La3Pd (Cmcm), neutral Pd-on-La antisite (15-fold site), 24-atom cell, Pd-rich by r2SCAN → defect formation enthalpy ΔH$_{f}$ 0.0 eV
MoVS$_{4}$, neutral vanadium-on-Mo antisite defect in a sheet, 36-atom supercell, referenced to the pure elements by r2SCAN → defect formation enthalpy ΔH$_{f}$ -0.1 eV
In$_{3}$AlPSb$_{3}$ (Pmm2, No. 25), neutral P self-interstitial (P$_{\mathrm{i}}$), 32-atom supercell, referenced to the pure elements by MACE-MPA-0+D3(BJ) (machine-learned potential) → defect formation enthalpy ΔH$_{f}$ 1.3 eV
SnGe$_{5}$Si$_{2}$ (Pmm2, No. 25), neutral vacant Sn site (Va$_{\mathrm{Sn}}$), 32-atom supercell, referenced to the pure elements by MACE-MPA-0 (machine-learned potential) → defect formation enthalpy ΔH$_{f}$ 1.9 eV
PbRu2O6 (P-31m), neutral Pb-on-Ru antisite, 27-atom cell, from the pure elements by OFR2 (remark: doubtful: it includes the strain energy of another functional's geometry) → defect formation enthalpy ΔH$_{f}$ 1.4 eV
ScIn$_{3}$Ga$_{2}$N$_{6}$ (P3m1, No. 156), neutral Sc-on-Ga antisite defect (Sc$_{\mathrm{Ga}}$) (site 1 of 2), 36-atom supercell, referenced to the pure elements by HSE06 (remark: doubtful: it includes the strain energy of another functional's geometry) → defect formation enthalpy ΔH$_{f}$ -2.9 eV
V$_{3}$Mo$_{2}$ (R$\bar{3}$m, No. 166), neutral vacant vanadium site (Va$_{\mathrm{V}}$) (next to 7 Mo and 7 V), 35-atom host supercell, Mo-rich regime by HSE06 (remark: doubtful: it includes the strain energy of another functional's geometry) → defect formation enthalpy ΔH$_{f}$ 3.5 eV
CuBi$_{3}$O$_{6}$ (P2/m, No. 10), neutral vacant Cu site (Va$_{\mathrm{Cu}}$), 40-atom supercell, referenced to the pure elements by PET-MAD-S 1.6 (machine-learned potential) → defect formation enthalpy ΔH$_{f}$ 2.8 eV